DFT results

ωB97X-D3(BJ) run on gaseous HfCl4(NH3)⁻, doublet, anion of: amminetetrachlorohafnium finished: shortest Hf-Cl distance (center to ligand) = 2.421 Å, longest Hf-Cl distance (center to ligand) = 2.491 Å, Hf-N distance = 2.400 Å, smallest Cl-Hf-Cl angle = 94 degrees, largest Cl-Hf-Cl angle = 154 degrees, smallest Cl-Hf-N angle = 76 degrees
PBE0-D3(BJ) run on gaseous HfCl4(OMe2) finished: shortest Hf-Cl distance (centre to ligand) = 2.324 Å, longest Hf-Cl distance (centre to ligand) = 2.348 Å, Hf-O distance (centre to ligand) = 2.354 Å, intrinsic atomic orbital charge on the central Hf = 1.24 e, Bader charge on the central Hf = 2.49 e